Computed values

Co4Ge3Sb6Te3 (space group R-3, no. 148) (temperature: 300, carriers: electrons, doping: 19) was studied in r²SCAN, where its n-type power factor anisotropy at 300 K (AMSET, best-axis peak over worst-axis value at the same doping) equals 1.2, its peak dimensionless figure of merit for electron carriers at 300 K with an assumed phonon thermal conductivity κ_ph equals 0.83, its CBM deformation potential E_def equals 2.2 eV, its optical dielectric constant (AMSET input) equals 24.8, its ε_s (AMSET input) equals 33.5 and its effective polar phonon energy equals 26 meV.
Within r²SCAN, beta-silicon carbide (temperature: 300, carriers: electrons, doping: 19) is found to have an n-type power factor anisotropy at 300 K (AMSET, best-axis peak over worst-axis value at the same doping) of 1.0, a peak dimensionless figure of merit for electron carriers at 300 K with an assumed phonon thermal conductivity κ_ph of 0.76, a CBM deformation potential E_def of 3.7 eV, an optical dielectric constant (AMSET input) of 6.5, an ε_s (AMSET input) of 9.8 and an effective polar phonon energy of 121 meV.
Ga3AlO6 (space group Cm) (temperature: 300, carriers: electrons, doping: 19) was studied in r²SCAN, where its n-type power factor anisotropy at 300 K (AMSET, best-axis peak over worst-axis value at the same doping) equals 1.1, its peak dimensionless figure of merit for electron carriers at 300 K with an assumed phonon thermal conductivity κ_ph equals 0.09, its CBM deformation potential E_def equals 7.1 eV, its optical dielectric constant (AMSET input) equals 3.6, its ε_s (AMSET input) equals 10.3 and its effective polar phonon energy equals 71 meV.
Within r²SCAN, ordered ZnGe0.5Si0.5N2 (space group I-4, no. 82) (temperature: 300, carriers: electrons, doping: 19) is found to have an n-type power factor anisotropy at 300 K (AMSET, best-axis peak over worst-axis value at the same doping) of 1.0, a peak dimensionless figure of merit for electron carriers at 300 K with an assumed phonon thermal conductivity κ_ph of 0.15, a CBM deformation potential E_def of 6.9 eV, an optical dielectric constant (AMSET input) of 5.2, an ε_s (AMSET input) of 9.7 and an effective polar phonon energy of 79 meV.